Simulation summary

Q: What does rev-vdW-DF2//r²SCAN+rVV10 give for the reaction [C4H12NSi]* + Hf(NMe2)4 → NMe2* + [C4H12NSi]Hf(NMe2)3* (Hf(NMe2)4 = tetrakis(dimethylamido)hafnium) at a full inhibitor layer of bis(dimethylamino)dimethylsilane (bound by SiMe2(NMe2)2 → SiC4H12N* + C2H6N*; 1.1 per nm²) on clean TiN (100) facet (supercell area of 1.78 nm²) (remark: not checked against measurements; other bonds change too)?
A: The energy of the adsorbed products relative to the separated reactants is 1.09 eV.